the gas-phase dissociative ionization e⁻ + ScCl3(NCMe) → ScCl2(NCMe) + Cl⁺ + 2 e⁻ (NCMe: acetonitrile) was studied in PBE0-D3(BJ)//ωB97X-D3(BJ) (remark: not checked against measurements), where its thermochemical threshold energy at 0 K equals 17.79 eV.
polar dissociation of N$_{2}$F$_{2}$(g) to NF⁺ + NF⁻ by electron collision (parent molecule: difluorodiazene) was studied in B2GP-PLYP-D3(BJ)//ωB97X-D3(BJ) (remark: not checked against measurements), where its thermochemical threshold energy at 0 K equals 15.87 eV.